## SrRhPtSi<sub>2</sub> in I-4m2
r2SCAN results
colour parameter L*: 71
color coordinate a*: 6
b*: 5
chroma in the CIE L*a*b* colour space: 8

## PdCu2Zn in I-4m2
r2SCAN results
colour parameter L*: 84
color coordinate a*: 2
b*: 6
chroma in the CIE L*a*b* colour space: 7

## VFeRuGa in F-43m
r2SCAN results
colour parameter L*: 84
color coordinate a*: 1
b*: -2
chroma in the CIE L*a*b* colour space: 2

## Ca<sub>4</sub>PtAg<sub>3</sub> in P4/mmm
r2SCAN results
colour parameter L*: 87
color coordinate a*: -3
b*: 15
chroma in the CIE L*a*b* colour space: 15

## CrMnAl<sub>2</sub> in P4mm
r2SCAN results
colour parameter L*: 77
color coordinate a*: 1
b*: 1
chroma in the CIE L*a*b* colour space: 2

## SrIrIn<sub>2</sub> in Cmcm
r2SCAN results
colour parameter L*: 75
color coordinate a*: 3
b*: 3
chroma in the CIE L*a*b* colour space: 4

## Sr2Pd6InSi in C2/m
r2SCAN results
colour parameter L*: 77
color coordinate a*: -1
b*: -3
chroma in the CIE L*a*b* colour space: 3

## MnNi<sub>2</sub>Cu in P4/mmm
r2SCAN results
colour parameter L*: 83
color coordinate a*: 1
b*: 3
chroma in the CIE L*a*b* colour space: 3